Calculated properties

crystal  system  method  remark  minimum segregation energy over all sites, relative to the most stable bulk Cu site (negative if bound) [eV]
N-decorated Σ7 twist boundary on (111) in face-centered cubic Cu  solute coverage 0.86 atoms/nm²  r2SCAN  this method missed its lab check  -0.66